DFT results

Calculations on the surface step CCHCH₂CC* + O* → CCHCHCC* + OH* on the (0001) face of ruthenium with harmonic transition-state theory on optB88-vdW//rev-vdW-DF2 (remark: the same calculation in rev-vdW-DF2 missed its lab check on barriers) yield a lg(k_f/s⁻¹) at 200 °C, site-normalised, unit coverages of -2.7, a lg(k_f/s⁻¹) at 300 °C, site-normalised, unit coverages of 0.1, a lg(k_f/s⁻¹) at 400 °C, site-normalised, unit coverages of 2.0 and a lg(k_rev/s⁻¹) at 300 °C, site-normalised, unit coverages of 4.5.

With RPBE, we obtain for CaF2 in Fm-3m (fluorite-type structure, in shear on (001) along [100], other stresses relaxed) (remark: past the first instability in r2SCAN) a true stress in shear at 45.5% strain of 6.28 GPa and a true stress in shear at 49% strain of 6.05 GPa.

Calculations on the gas-phase reaction SnH2I2 → SnH2I + I with a collision-limit estimate on CCSD(T)//PBE0-D3(BJ) (remark: not checked against measurements) yield a log10 of the upper-bound first-order rate constant (s⁻¹) in the high-pressure limit at 200 °C of -11.6, a log10 of the upper-bound first-order rate constant (s⁻¹) in the high-pressure limit at 300 °C of -6.7 and a log10 of the upper-bound first-order rate constant (s⁻¹) in the high-pressure limit at 400 °C of -3.2.

With r2SCAN+rVV10, we obtain for the 10-cation-layer free-standing (0001) slab of hexagonal wurtzite AlN (P63mc) (2×2 lateral supercell (A = 33 Å²), F⁻ anions added on the positive polar face and H⁺ cations on the negative one, 3 per face) (remark: not checked against measurements) a mean bond length of F bound to 1 cation (at the polarization's positive face) of 1.66 Å, a mean Bader charge of F bound to 1 cation (at the polarization's positive face) of -0.86 e, a mean M–(μ_2-F) bond distance on the face with positive bound charge of 1.91 Å, an average net atomic charge (Bader) of fluorine with 2 cation neighbors at the polarization's positive face of -0.89 e, a mean M–(μ_4-N) bond distance on the face with positive bound charge of 1.90 Å and an average net atomic charge (Bader) of nitrogen with 4 cation neighbors at the polarization's positive face of -2.39 e.

Calculations on (dimethylamino)trimethylsilane adsorbed on SiO₂(101) (α-cristobalite, NH₂ coverage 4.9 nm⁻²) (A = 1.63 nm², P = 10 Pa) with transition-state theory on HSE06-D3(BJ)//r2SCAN+rVV10 (remark: not checked against measurements; the slab has a lower form; the surface is metastable, as it has a lower form) yield a log10 of the equilibrium fractional coverage by the intact molecule at 250 °C, ignoring reactions of -6.9.

With r2SCAN + a Boltzmann size-effect model, we obtain for LiIr in P-6m2 (averaged over orientations, single crystal with fully diffuse surfaces) (remark: not checked against measurements; its bulk resistivity comes from a calculation that missed its lab check) a square-wire resistivity at 295 K and 5 nm linewidth of 1510 μΩ-cm, a square-wire resistivity at 295 K and 10 nm linewidth of 935 μΩ-cm, a square-wire resistivity at 295 K and 20 nm linewidth of 656 μΩ-cm and a square-wire resistivity at 295 K and 50 nm linewidth of 502 μΩ-cm.

Calculations on a freestanding HfO₂ membrane with (110) faces and 6 cation layers, derived from the tetragonal P42/nmc polymorph (hkl in the 3.6 × 3.6 × 5.2 Å cell setting, 1 NH₃/26 Å² adsorbed on each face) with HSE06 on r2SCAN+rVV10 geometries (remark: not checked against measurements; the film left that phase as it relaxed, and what it became depends on the search; sensitive to the arrangement of H) yield an abs(E_vac(top face) − E_vac(bottom face)) of 0.00 eV.

With RPBE//rev-vdW-DF2, we obtain for TaI₅* + SiCl₃* -> TaI₄* + SiCl₃I* on Si-terminated TaSi₂ (101̄2) (remark: the barrier may be far too high, as the path may not begin at the reactant's lowest pose; only an estimate, as no saddle converged; further bonds break past the saddle) an E_TS − E_IS, with the reactants adsorbed separately as the initial state of 1.15 eV.

With ωB97X-D3(BJ), we obtain for gaseous Mo(NtBu)2(OH)2⁻ (doublet, anion of: bis(tert-butylimido)dihydroxomolybdenum) a charge on the Mo atom from Hirshfeld population analysis (HPA) of 0.66 e, a least positive Hirshfeld charge on one tert-butylimido ligand of -0.50 e, a most positive Hirshfeld charge on one tert-butylimido ligand of -0.46 e, a lowest Hirshfeld charge on a single hydroxo ligand of -0.36 e, a maximum Hirshfeld charge among the hydroxo ligands of -0.35 e and a Hirshfeld spin population on the Mo atom of 0.86.

With r2SCAN meta-GGA, we obtain for an H atom (neighbours Ga at 1.62 Å (which has 3 O), Zn at 1.79 Å (3 O); nearest O at 2.58 and 2.61 Å) at an O vacancy holding one H (charge 0; as H on metal; the missing O was bonded to 2 Ga and 1 Zn; nearest metals Ga at 1.8 Å, Ga at 2.0 Å, Zn at 2.4 Å, Ga at 3.1 Å and Ga at 3.1 Å) in amorphous Ga-Zn mixed oxide with a molar Ga-to-Zn ratio of 5:1 (remark: not checked against measurements; a learned potential made the glass; this form is never the stable one in HSE06) a ¹H isotropic hyperfine parameter a of 6.3 MHz, a ¹H hyperfine interaction along the principal axis of weakest coupling of 4.1 MHz, an intermediate-magnitude principal value of the ¹H hyperfine tensor of 5.0 MHz and a ¹H A-tensor principal value (largest by absolute value) of 9.9 MHz.

With RPBE//r2SCAN+rVV10, we obtain for the reaction H* + H* → H2(g) (recombinative desorption) at two neighbouring top atoms (Ga-H and Ga-H) on H-covered GaN(0001), with one Al atom in the nearest like top site that isn't bonded to the site (three-quarters of the surface atoms H-terminated, A = 1.05 nm² per cell) (remark: not checked against measurements) an overall reaction energy, products separated of 1.97 eV, an energy change of reaction up to the adsorbed products of 2.02 eV and an energy needed to release the adsorbed product into the gas phase of -0.06 eV.

Calculations on the gas-phase dissociation Si(OMe)2(OtBu) → Si(OMe)2 + OtBu with B2GP-PLYP-D3(BJ)//ωB97X-D3(BJ) (remark: not checked against measurements) yield a BDE(0 K) of 2.96 eV.

With PBEsol (partly with r2SCAN force constants) + T-matrix and Boltzmann transport, we obtain for the point defect Pt(Ga) in wurtzite gallium(III) nitride (zero charge, 3 unpaired e⁻, directional avg.) (remark: the same calculation in r2SCAN missed its lab check; leaves out scattering by the defect's spin or reorientation) a critical defect density n_c for a 10% loss of lattice thermal conductivity (LTC) at 300 K of 2.2e+18 cm^-3 and a critical defect density n_c for a 50% loss of lattice thermal conductivity (LTC) at 300 K of 5.7e+19 cm^-3.

With HSE06-D3(BJ)//r2SCAN+rVV10, we obtain for the reaction GeH3SiH3(g) → GeH2SiH3* + H* (dissociative adsorption) at the two atoms of one dimer (bare Si and bare Si) on clean Si(001)-2×1 (2.36 nm² cell) (remark: its k-points omit Γ, so the gap may be too wide) a computed thin-slab band gap with surface states for the starting surface of 0.94 eV, an E_HOMO − E_vac of the slab before the reaction step of -5.50 eV, a vacuum-referenced LUMO level of the slab prior to the reaction of -4.56 eV, a computed band gap E_g of the thin slab with surface states at the transition-state geometry of 0.98 eV and a computed thin-slab E_g including surface states in the adsorbed-product state of 1.06 eV.

Calculations on one Kr atom in amorphous Si₃₆N₂₂C₂₈H₅₄ (SiCN:H, [H] = 39 at.%) (most favorable site in one cell, center to nearest glass atom 2.97 Å before insertion, shortest contact after insertion 2.97 Å for Kr–H) with r2SCAN on r2SCAN+rVV10 geometries (remark: not checked against measurements; the glass is a bond-switching model) yield an incorporation energy relative to the isolated gas species (negative if bound) of -0.08 eV.

Calculations on an O atom (bonded to H and C; donating an H bond to O) of intact adsorbed EtCOOH on Mo(110) surface with a 1/2 ML (2×1) oxygen overlayer in threefold sites (adsorbed at an areal density of 0.89/nm²) with PBEsol ΔSCF on r2SCAN+rVV10 geometries (remark: not checked against measurements) yield a core-level O 1s binding-energy shift (relative to O bonded to H and C in gaseous EtCOOH, after adding the adsorbate-free surface's work function) of -1.51 eV.